α-cristobalite SiO2(101) with 4.9 single silanols per nm², surface O atom (bonded to Si, and to Mo of the adsorbate; 0.4 Å below the adsorbate-free surface's top heavy atom) beside the adsorbed product of the step O-H* + MoCl5 → O-MoCl4* + HCl, coverage 0.61 per nm²; r²SCAN ΔSCF on r²SCAN+rVV10 geometries (remark: its lab check passed, but had no case like this; the product may have lower forms); E_B(O 1s) (adsorbate-free surface E_vac = 0, calibrated to one experimental line): 538.59 eV; ΔBE(O 1s) vs. the substrate peak: 0.62 eV; O 1s core-level shift excluding final-state screening, relative to the same line of the substrate: 1.93 eV; O 1s XPS shift due to final-state effects, measured from the substrate's own peak: -1.31 eV
hydroxylated α-Al2O3(0001), with 15.3 bridging OH per nm², surface O atom (bonded to H and 2 Al, and to Hf of the adsorbate; donating 2 H bonds to O; level with the adsorbate-free surface's top heavy atom; one of 2 alike) beside the adsorbed product of the step O-H* + HfCl4 → O-HfCl3* + HCl, coverage 0.73 per nm²; PBEsol ΔSCF on r²SCAN+rVV10 geometries (remark: its lab check passed, but had no case like this; the product may have lower forms); E_B(O 1s) (adsorbate-free surface E_vac = 0, calibrated to one experimental line): 535.97 eV; ΔBE(O 1s) vs. the substrate peak: 1.63 eV
hydroxyl-covered monoclinic HfO2(-111) with OH densities of 2.3 nm⁻² (terminal) and 2.3 nm⁻² (bridging), O atom (bonded to P, and to Hf of the surface) of intact adsorbed BuPO3H2, coverage 0.76 × 10¹⁴ cm⁻²; r²SCAN ΔSCF on r²SCAN+rVV10 geometries (remark: its lab check passed, but had no case like this; at best metastable, as a reacted form is lower); E_B(O 1s) (adsorbate-free surface E_vac = 0, calibrated to one experimental line): 536.43 eV; ΔBE(O 1s) vs. the substrate peak: 1.23 eV; O 1s core-level shift excluding final-state screening, relative to the same line of the substrate: 0.16 eV; O 1s XPS shift due to final-state effects, measured from the substrate's own peak: 1.07 eV
Si(100)-(2×1), with one OH and one H on each dimer, and every OH on the same side of the row, surface O atom (bonded to Si; accepting an H bond from O; 0.1 Å above the adsorbate-free surface's top heavy atom) beside reacted 1,3-dimethylimidazol-2-ylidene (turned into C5H9N2 (with H from the slab, with no bond to the surface)), coverage 0.85 per nm²; HSE06 ΔSCF on r²SCAN+rVV10 geometries (remark: other products may be lower); E_B(O 1s) (adsorbate-free surface E_vac = 0, calibrated to one experimental line): 533.38 eV
bare amorphous InGaZnO4, surface O atom (bonded to Ga, and to C of the adsorbate; 0.1 Å above the adsorbate-free surface's top heavy atom) beside intact adsorbed hexafluorobutadiene, coverage 0.86 per nm²; PBEsol ΔSCF on r²SCAN+rVV10 geometries (remark: its lab check passed, but had no case like this; one small patch, and a learned potential made the glass; a bond of the surface opens); E_B(O 1s) (adsorbate-free surface E_vac = 0, calibrated to one experimental line): 537.83 eV; ΔBE(O 1s) vs. the substrate peak: 1.75 eV